monoclinic Ta$_{2}$Eu$_{4}$Na$_{2}$K$_{2}$O$_{13}$ (C2/c, monoclinic) by r²SCAN => calculated band gap 0.42 eV
orthorhombic Sr-Pt-Zn compound Sr$_{3}$Pt$_{3}$Zn$_{2}$ (Cmcm, orthorhombic) by r²SCAN => mean Bader charge (Sr) 1.34 e, mean Bader charge (Pt) -1.44 e, mean Bader charge (Zn) 0.15 e
tetragonal terbium silver silicide (TbAg₂Si₂) (I4/mmm, tetragonal) by r²SCAN => energy of formation -0.43 eV/atom
Fr2RbScI6 (Fm-3m) by HSE06 => calculated band gap 3.60 eV